Computed values

According to r2SCAN meta-GGA, the δ-Ni2Si(010) / 4 atomic planes of hcp Ru(0001) / δ-Ni2Si(010) junction (listed from the bottom up, matched at 2:11:2 surface cells, strained by up to 2.3%, each crystal's close-packed rows turned from the last one's by 1° then 1°) (remark: an idealized interface) has an interlayer spacing (between the lower Ni2Si and the Ru) of 2.12 Å, a closest Si–Ru contact between the ruthenium layer and the Ni2Si below it of 2.40 Å and a closest Ni–Ru contact between the ruthenium layer and the Ni2Si below it of 2.44 Å. According to optB88-vdW//r2SCAN+rVV10, the reaction Si2H6 → SiH2(SiH3)* + H* (opening one of the surface's Si-Si bonds) on Si(110), with one H on each top Si atom (1.25 nm² cell) (remark: r2SCAN+rVV10 missed its lab check on barriers) has an activation barrier relative to the adsorbed state of 2.56 eV and a transition-state energy referenced to the reactants at infinite separation of 2.22 eV. At the r2SCAN+rVV10 level, Zn0.67Mg0.33O:Sr (8.33 cat%), layered hexagonal structure with the layers fixed flat (zero pressure, one Zn28Mg16Sr4O48 SQS) shows a volume/cation of 23.51 Å3 and a c/a ratio of 1.263. According to r2SCAN meta-GGA, a Zn atom (neighbours O at 1.90, 1.97, 2.01 and 2.07 Å; nearest metal Ga at 2.74 Å; 2.32 Å from the defect) at interstitial H (charge 0; as H on metal; nearest metals Zn at 1.8 Å, Zn at 2.3 Å, Zn at 2.4 Å, Ga at 2.7 Å and Ga at 2.8 Å) in amorphous ternary oxide containing gallium and zinc in a mole ratio of 1 to 2 (remark: a learned potential made the glass; the structure isn't a minimum in HSE06; the isotropic part lacks core polarization; this form is never the stable one in HSE06) has a contact hyperfine coupling to the Zn-67 nucleus of -13.3 MHz, a ⁶⁷Zn hyperfine principal value (smallest in magnitude) of -11.3 MHz, a ⁶⁷Zn HFC tensor principal value of intermediate magnitude of -13.6 MHz and a ⁶⁷Zn hyperfine coupling A_zz (largest-magnitude principal value) of -15.0 MHz. According to rev-vdW-DF2, the dissociation step H2(a) → 2 H(a) over Mo(321) with an adlayer of 5.4 SiCl per nm² (slab area 1.11 × 10⁻¹⁴ cm² per cell) (remark: this method missed its lab check on clean surfaces' barriers; an adsorbed state may be short-lived; the layer is metastable) has a reverse activation barrier from the separately adsorbed products of 0.98 eV. At the r2SCAN meta-GGA level, Ti hopping between interstitial positions in ZrN [Fm-3m] shows a Bader charge on Ti at the saddle point of 1.04 e, a Ti magnetic moment at the saddle point of 0.0 μB, a relaxation volume at the saddle point of 21.1 Å3, a shortest Ti-N interatomic distance at the saddle point of 1.93 Å and a shortest Ti-Zr interatomic distance at the saddle point of 2.10 Å. At the transition-state theory on ωB97M-V//PBE0-D3(BJ) level, the gas-phase reaction MoO(NMe2)4 → Mo(O)H(NMe2)3 + MeN=CH2 (remark: not checked against measurements) shows a log10 of the first-order rate coefficient at the high-pressure limit, in s⁻¹, at 200 °C of -6.7, a log10 of the first-order rate coefficient at the high-pressure limit, in s⁻¹, at 300 °C of -3.4 and a log10 of the first-order rate coefficient at the high-pressure limit, in s⁻¹, at 400 °C of -1.0. At the transition-state theory on HSE06-D3(BJ)//r2SCAN+rVV10 level, the etch step *HfF5 + *O + HF(g) + HF(g) → *HfF5-F + *O-H + HF(g) (HF splitting its H-F bond over HfF5 and O, with a second HF as the proton's relay) on a-HfO2 surface, F surface density 6.7 nm⁻² (at a site where one Hf atom starts bonded to F at 1.89, F at 2.06, F at 2.09, F at 2.15, F at 2.16, O at 1.96 Å, 1.19 nm² cell) (remark: not checked against measurements; one patch of a glass that a learned potential made; one site of one small amorphous model; the barrier may be largely the molecule's release from another site; the products lie above the transition state; the surface is metastable, as it has a lower form) shows a log10 k (k in s⁻¹) at 25 °C, starting from the adsorbed state of 5.4, a log10 k (k in s⁻¹) at 250 °C, starting from the adsorbed state of 8.9 and a log10 k (k in s⁻¹) at 600 °C, starting from the adsorbed state of 10.8.